First-principles data

A Va_Hf center in m-HfO₂ (net spin 1 μB at charge -1 and 0 μB at charge -2, in a metastable form at charge -1) was studied in DFT (r2SCAN) (remark: one charge is never the lowest (negative U); from an extrapolated curve; such values missed their lab check), where its relaxation energy (charge -1, from the geometry of charge -2) equals 1.16 eV and its Huang Rhys factor (charge -1, from the geometry of charge -2) equals 44.